PbHgS₂ [Amm2] by SCAN+rVV10 => formation energy -0.2 eV per atom